DFT results

MnO<sub>8</sub>Pb<sub>3</sub>V (R3m, #160) by LDA+U (remark: doubtful) -> hole effective mass m<sub>h</sub>* harmonically averaged over directions 2.096 m_e
ordered Ga<sub>0.5</sub>Al<sub>0.5</sub>P (P3m1, #156), +1.5% strain along the [11-20] axis, no transverse cell relaxation by PBE -> hole effective mass m<sub>h</sub>* harmonically averaged over directions 0.305 m_e, strain energy E<sub>s</sub> 2.036 meV atom⁻¹, uniaxial stress (tension positive) 2.169 GPa
MgO<sub>6</sub>Zn<sub>5</sub> (Cm, #8), under biaxial strain of +0.8% in the (001) plane by vdW-DF-cx -> hole effective mass m<sub>h</sub>* harmonically averaged over directions 0.600 m_e, strain energy E<sub>s</sub> 0.768 meV atom⁻¹, avg. in-plane stress (+ = tension) 1.367 GPa
TiGeSi4N8 (F-43m) by GFN1-xTB (tight binding) (remark: doubtful) -> hole effective mass m<sub>h</sub>* harmonically averaged over directions 1.363 m_e
Li<sub>2</sub>S<sub>3</sub> (Cmc2<sub>1</sub>, #36) by r2SCAN -> hole effective mass m<sub>h</sub>* harmonically averaged over directions 1.345 m_e
ordered Mg<sub>0.25</sub>Zn<sub>0.75</sub>O (Pmm2, #25), biaxially strained by +1.5% in the (001) plane, cell otherwise fixed by SCAN (remark: doubtful) -> hole effective mass m<sub>h</sub>* harmonically averaged over directions 0.691 m_e
InGa2AlO6 (R3) by PBEsol -> hole effective mass m<sub>h</sub>* harmonically averaged over directions 1.651 m_e, modulus of rigidity (Hill average) 93.19 GPa, Hill-averaged Young's modulus 242.3 GPa, elastic stiffness coefficient c<sub>11</sub> 369.6 GPa, elastic stiffness coefficient c<sub>12</sub> 163.4 GPa
GeZr3O8 (C222) by r2SCAN (remark: doubtful) -> hole effective mass m<sub>h</sub>* harmonically averaged over directions 4.165 m_e
BaCaTiSnO6 (I-4) by PBE (remark: doubtful) -> hole effective mass m<sub>h</sub>* harmonically averaged over directions 1.458 m_e
h-BN (P6<sub>3</sub>/mmc, #194), under biaxial strain of +1% in the (0001) plane by GFN1-xTB (tight binding) (remark: doubtful) -> hole effective mass m<sub>h</sub>* harmonically averaged over directions 1.274 m_e
ordered Mg<sub>0.5</sub>Cd<sub>0.5</sub>Te (R3m, #160), under biaxial strain of -0.75% in the (0001) plane by PBEsol -> hole effective mass m<sub>h</sub>* harmonically averaged over directions 0.252 m_e, strain energy E<sub>s</sub> 0.894 meV atom⁻¹, avg. in-plane stress (+ = tension) -0.512 GPa
Al<sub>2</sub>GaN<sub>3</sub> (C222, #21), under biaxial strain of +3% in the (100) plane by r2SCAN -> hole effective mass m<sub>h</sub>* harmonically averaged over directions 0.585 m_e, strain energy E<sub>s</sub> 16.24 meV atom⁻¹, avg. in-plane stress (+ = tension) 7.821 GPa
N<sub>8</sub>Sn<sub>6</sub>Sr (Imm2, #44) by PBE (remark: doubtful) -> hole effective mass m<sub>h</sub>* harmonically averaged over directions 1.823 m_e
Al<sub>2</sub>AsGa<sub>2</sub>P<sub>3</sub> (Amm2, #38), [001], [010] shear strain component = +1.8% by PBEsol -> hole effective mass m<sub>h</sub>* harmonically averaged over directions 0.244 m_e, strain energy E<sub>s</sub> 1.276 meV atom⁻¹, shearing stress 1.085 GPa
ordered Cd<sub>0.25</sub>Zn<sub>0.75</sub>S (P3m1, #156), biaxially strained by +2% in the (0001) plane, cell otherwise fixed by PBEsol -> hole effective mass m<sub>h</sub>* harmonically averaged over directions 0.443 m_e, strain energy E<sub>s</sub> 7.626 meV atom⁻¹, avg. in-plane stress (+ = tension) 3.054 GPa
AsGaInP (I2<sub>1</sub>2<sub>1</sub>2<sub>1</sub>, #24) by PBEsol -> hole effective mass m<sub>h</sub>* harmonically averaged over directions 0.077 m_e